Computed values

compound	space group	case	method	remark	result
HN(CH3)2 adsorbed on Al-terminated Al3Ti(110)	-	-	optB88-vdW//rev-vdW-DF2	the same calculation in rev-vdW-DF2 missed its lab check	adsorption energy (negative values indicate binding) -1.17 eV; E$_{f}$ [CH$_{4}$(g)/NH$_{3}$(g)/H$_{2}$(g) reference] 0.71 eV
CH3C adsorbed on Al/Rh-terminated RhAl(110)	-	-	rev-vdW-DF2	-	net Bader charge of the adsorbate -0.37 e; ΔΦ$_{ads}$ at an area of 1.01 nm² per adsorbate -0.48 eV; harmonic ν$_{max}$ of the adsorbate 2989 cm⁻¹
gas-phase ion-pair formation e⁻ + Al(EtCp)Me2 → AlMe2⁺ + EtCp⁻ + e⁻	-	-	r2SCAN-D4//ωB97X-D3(BJ)	not checked against measurements	thermodynamic energy threshold E$_{thr}$ at 0 K 7.85 eV
bare Cu(111) slab	-	reaction CF3C2H4SH → C3H4F3S* + H* (by C-H scission), 0.88 nm² supercell	r2SCAN+rVV10	-	C–H separation at the saddle point for the bond that breaks 1.69 Å; lower bound on the imaginary frequency of the transition state 1035 cm⁻¹
the reaction H2O* + Br* → HBr* + OH* on Mo(111)	-	-	optB88-vdW//rev-vdW-DF2	the same calculation in rev-vdW-DF2 missed its lab check; the saddle is mainly another motion than the bond's breaking	E$_{act}$ vs. separately adsorbed reactants 1.46 eV
amorphous HfO2 with 6.7 OH per nm²	-	reaction Hacac → acac* + H* (by O-H scission; Hacac = acetylacetone (enol)), 1.19 nm² cell, gas at 10 Pa	transition-state theory on r2SCAN+rVV10	this method missed its lab check on sticking probabilities; one patch of a glass that a learned potential made; with estimated vibrations	log₁₀ of the Arrhenius prefactor for the surface reaction starting from the adsorbed state, in s⁻¹, at 250 °C 12.8; log10(k/s⁻¹) from the adsorbed state at 250 °C 11.0
ZrN	Fm-3m	free-standing 0.46 nm thick (100) film, 2 atomic layers	RPBE on rescaled r2SCAN geometries	not checked against measurements	excess energy with respect to bulk at 0 K 0.404 eV per atom; excess energy normalized by the nominal surface area at 0 K 1.22 J/m2
Ti(OiPr)4 adsorbed on a free monolayer of MoS2, with one top S in 16 missing	-	coverage 0.72 per nm², intact	HSE06-D3//r2SCAN+rVV10	not checked against measurements	E$_{ads}$ (negative for stable adsorption) -1.50 eV
gaseous InH2Cl	-	name: chlorodihydridoindium	ωB97X-D3(BJ)	-	harmonic frequency ω_1 (of 6 modes, lowest first) 363 cm⁻¹; harmonic frequency ω_2 (of 6 modes, lowest first) 410 cm⁻¹; harmonic frequency ω_3 (of 6 modes, lowest first) 554 cm⁻¹; harmonic frequency ω_4 (of 6 modes, lowest first) 596 cm⁻¹; harmonic frequency ω_5 (of 6 modes, lowest first) 1918 cm⁻¹; harmonic frequency ω_6 (of 6 modes, lowest first) 1920 cm⁻¹
amorphous In-Ga-Zn oxide (In:Ga:Zn = 1:3:2)	-	In atom (bonded to 5 O at 2.09 to 2.18 Å), defect-free, quenched sample 4	r2SCAN with semicore states	such values missed their lab check, which had only other elements; a learned potential made the glass	¹¹⁵In quadrupole coupling C_Q (eQV_zz/h) -248 MHz
OH-terminated MgO(111) with a bridging OH density of 13.1 nm⁻²	-	Si atom (bonded to 4 Cl, and to O of the surface) of intact adsorbed SiCl4, adsorption density 1.09 nm⁻²	PBEsol ΔSCF on r2SCAN+rVV10 geometries	not checked against measurements; a bond of the surface opens	ΔBE(Si 2p3/2) vs. gas-phase SiCl$_{4}$ (reference Si bonded to 4 Cl) -3.87 eV
clean Si(100)-p(2×2) with buckled dimers	-	C atom (bonded to H and 2 C; one of 2 alike) of intact adsorbed benzotriazole, adsorption density 0.85 nm⁻²	r2SCAN on r2SCAN+rVV10 geometries	less sure, as electrons probably drifted into a level that the hole pulls down	Bader charge on core-ionised C, counting the hole's positive charge -1.23 e; adsorbate Bader electron gain in the core-hole state (overstates charge transfer) 0.38